Calculated properties

DFT-PBE predicts that Hf2Ge (I4/mcm) ((001) biaxial strain, ε = +1%) has a strain component in the direction normal to (001) of -0.611 %. WC predicts that InGa2AlO6 (R3) (-1.5% equibiaxial strain in (0001), other strain components zero) has a strain-induced change in total energy of 7.967 meV atom⁻¹ and a mean in-plane normal stress in the tension-positive convention of -8.497 GPa.